Calculated properties

Crystal & Case & Functional & Remark & Vertical ionisation energy (VIE) [eV] \\
\hline
gaseous Ir(allyl)2 & name: bis(allyl)iridium & ωB97M-V//ωB97X-D3(BJ) & not checked against measurements; spin-contaminated & 7.44 \\